Simulation summary

formula & symmetry & method & bulk modulus [GPa] \\
\hline
La2AsTe & Pmmn & DFT (PBEsol) & 66 \\